{"formula": "GaAlO3", "sg": "Cm", "case": "+1.5% uniaxial strain along [001]", "xc": "DFT (PBEsol)", "unit-cell parameter a [Å]": 11.97, "unit-cell parameter b [Å]": 2.983, "lattice parameter c [Å]": 5.808, "D_calc [g/cm3]": 4.783, "average nearest-neighbour interatomic distance [Å]": 1.831, "d_min(Ga–first shell) [Å]": 1.823}